First-principles data

At the SevenNet-l3i5 (machine-learned potential) level, ScNb3Zr2 [P-62m] (remark: without LO-TO splitting) shows a highest phonon wavenumber at q = 0 (without LO–TO splitting) of 200 1/cm.

According to PET-OMat-S (machine-learned potential), La2GaSi2Ge [No. 187] (remark: without LO-TO splitting) has a highest phonon wavenumber at q = 0 (without LO–TO splitting) of 323 1/cm.

At the EAM (force field) level, WNi4 [R-3m] (remark: without LO-TO splitting) shows a highest phonon wavenumber at q = 0 (without LO–TO splitting) of 286 1/cm.

At the PBEsol level, strontium aluminum oxide (Sr2Al2O5) [No. 12] (remark: without LO-TO splitting) shows a highest phonon wavenumber at q = 0 (without LO–TO splitting) of 733 1/cm.

According to LDA, intermetallic MoZn2Al [No. 123] (remark: without LO-TO splitting) has a highest phonon wavenumber at q = 0 (without LO–TO splitting) of 346 1/cm.

At the PET-OMat-S (machine-learned potential) level, ordered AlSb0.5As0.5 [No. 123] (remark: without LO-TO splitting) shows a highest phonon wavenumber at q = 0 (without LO–TO splitting) of 262 1/cm.

According to HSE06, intermetallic HgNi [No. 221] (under biaxial strain of -0.75% in the (001) plane) (remark: without LO-TO splitting) has a highest phonon wavenumber at q = 0 (without LO–TO splitting) of 181 1/cm.

According to SevenNet-l3i5 (machine-learned potential), WPt2Cu [P4/mmm] (remark: doubtful: it relaxed to a cell whose proportions differ from the given one's by over 8%; without LO-TO splitting) has a highest phonon wavenumber at q = 0 (without LO–TO splitting) of 216 1/cm.

At the PBEsol level, ordered BeSnP0.5As1.5 [No. 5] (under biaxial strain of -1.5% in the (001) plane) (remark: without LO-TO splitting) shows a highest phonon wavenumber at q = 0 (without LO–TO splitting) of 590 1/cm.

According to MACE-MPA-0 (machine-learned potential), titanium niobium aluminum carbide (Ti2NbAlC2) [No. 156] (remark: without LO-TO splitting) has a highest phonon wavenumber at q = 0 (without LO–TO splitting) of 648 1/cm.

At the SevenNet-0 (machine-learned potential) level, PbCdSnS3 [P3m1] (+1.5% biaxial strain in the (0001) plane) (remark: without LO-TO splitting) shows a highest phonon wavenumber at q = 0 (without LO–TO splitting) of 240 1/cm.

At the PBEsol level, Ti2PtRuSi2 [Pmn21] (remark: without LO-TO splitting) shows a highest phonon wavenumber at q = 0 (without LO–TO splitting) of 438 1/cm.

At the PET-OMat-S+D3(BJ) (machine-learned potential) level, Mg3ZnGe2O8 [P-3m1] (remark: without LO-TO splitting) shows a highest phonon wavenumber at q = 0 (without LO–TO splitting) of 775 1/cm.

According to PBEsol, ordered KNa0.5Li0.5Te [No. 115] (remark: without LO-TO splitting) has a highest phonon wavenumber at q = 0 (without LO–TO splitting) of 260 1/cm.

According to r2SCAN, Mo2Ag2Cu [I4mm] (+2.4% uniaxial strain along [001], other dimensions held) (remark: without LO-TO splitting) has a highest phonon wavenumber at q = 0 (without LO–TO splitting) of 205 1/cm.

At the rev-vdW-DF2 level, Sn3Se4Te2 [P-3m1] (remark: doubtful: it relaxed to a cell whose proportions differ from the given one's by over 8%; without LO-TO splitting) shows a highest phonon wavenumber at q = 0 (without LO–TO splitting) of 208 1/cm.